DFT results

HfO<sub>2</sub> in #29, pair made of an oxygen monovacancy and a zirconium-on-hafnium substitution, charge +1, spin 1/2, on the O site with 3 Hf at a mean 2.10 Å, about C1 symmetry, nucleus: O with 3 Hf at 2.13 to 2.27 Å and 1 Zr at 2.16 Å, 2.16 Å from the atom with the most spin; DD-PBE0 on HSE06 geometries (remark: the electron may be partly the host's own); a<sub>iso</sub>(¹⁷O) -13.5 MHz; ¹⁷O dipolar hyperfine coupling T (A∥ = a<sub>iso</sub> + 2T) -2.14 MHz; ¹⁷O quadrupole coupling constant -1.21 MHz; net spin within the atom's Voronoi cell 0.014 electrons
alpha-Al<sub>2</sub>O<sub>3</sub> in #167, ruthenium-on-aluminum substitution, charge +1, spin 1, about C1 symmetry, nucleus: O with 3 Al at 1.85 to 2.00 Å and 1 Ru at 1.96 Å, 1.96 Å from the atom with the most spin; r2SCAN on HSE06 geometries (remark: in a test radical the isotropic part was over 25% off the all-electron value); a<sub>iso</sub>(¹⁷O) -6.39 MHz; ¹⁷O dipolar hyperfine coupling T (A∥ = a<sub>iso</sub> + 2T) -6.69 MHz